First-principles data

compound & space group & system & theory & remark & result \\
\hline
ilmenite-type LN & No. 148 & +1.5% [1-100] uniaxial strain & PBEsol & doubtful & electron effective mass m* 2.35 m_0 \\
Y3AgPd2Si2Ge & No. 38 & +1% [100] uniaxial strain & SevenNet-0 (machine-learned potential) & - & strain energy 0.529 meV per atom; σ (uniaxial, tension positive) 0.873 GPa \\